Computed values

Formula & System & Method & Bader charge on the reacting Ru atom in the transition state [e] & Bader charge on the reacting C atom in the transition state [e] & Bader charge on the reacting H atom in the transition state [e] \\
\hline
bare Ru(0001) & reaction Hf(NMe2)4 → C8H23HfN4* + H* (by C-H scission; Hf(NMe2)4 = tetrakis(dimethylamido)hafnium) at a full inhibitor layer of 3-hexyne (bound by hexyne → C6H9* + ½ H2; 3.2 per nm²), 1.57 nm² cell & r2SCAN+rVV10 & -0.02 & 0.54 & -0.15 \\